Computed values

## RhCu5Al6 in Cmmm, #65
DFT-r2SCAN results
ΔH_f: -0.40 eV/atom

## Nb2Mo in I4/mmm, #139
DFT-r2SCAN results
ΔH_f: -0.10 eV/atom